Calculated properties

Calculations on In5P4Sb in I-4 with PBEsol (remark: without LO-TO splitting) yield a highest optical phonon frequency at Γ of 329 cm⁻¹.
Calculations on Cd3Se3TeZn in Pm with HSE06 yield a calculated energy band gap of 1.55 eV.
With r2SCAN+D3(BJ)-ATM, we obtain for Mg3O7Zn4 in R3m a reciprocal of the direction-averaged inverse hole effective mass of 0.951 m₀.
Calculations on Ag4Co in I4/m with EAM (force field) (remark: without LO-TO splitting) yield a highest optical phonon frequency at Γ of 201 cm⁻¹.
Calculations on GePRb in R3m with PBEsol yield a cell volume per atom of 26.3 Å3/atom.
Calculations on MgO2Sr in P4/nmm with r2SCAN yield a calculated direct gap E_g,dir of 3.971 eV.
Calculations on O6SbSnTa in C2 with vdW-DF-cx yield an electron effective mass of 0.42 m₀.
Calculations on Y2CuPd in Fm-3m with MS2 yield a cell volume per atom of 20.9 Å3/atom.
Calculations on Cu6TaVZn4 in I4/mmm (at 15 GPa) with r2SCAN yield a wavenumber of the lowest-lying optical phonon at the Brillouin zone centre (negative if imaginary) of 101.4 cm⁻¹.
With HSE06, we obtain for AlLa3S in Pm-3m a DOS within ~0.2 eV of E_F of 0.423 states/eV per atom, a Voigt–Reuss–Hill shear modulus of 30.38 GPa, a Young's modulus (Voigt–Reuss–Hill average) of 77.28 GPa, an elastic modulus C11 of 142.7 GPa, an elastic modulus C12 of 13.32 GPa and an elastic modulus C44 of 17.32 GPa.
Calculations on I4InKRb2 in P2/m with PBEsol yield a cell volume per atom of 44.9 Å3/atom.
Calculations on CdPb3Se4 in C2/m with PBEsol (remark: doubtful) yield a static dielectric constant κ of 90.2.